Calculated properties

monoclinic ZrO2 in P21/c, H_{i}-H_{i} pair, charge -1, spin 1/2, about C1 symmetry, nucleus: Zr with 7 O at 2.06 to 2.28 Å, 3.32 Å from the atom with the most spin | DD-PBE0 on HSE06 geometries (remark: hardly checked against measurements for such a metal; this charge is never the stable one; the orbital term is left out, and may be large; the isotropic part lacks core polarization) | b(⁹¹Zr) (axial hf coupling, A∥ = a + 2b) -1.29 MHz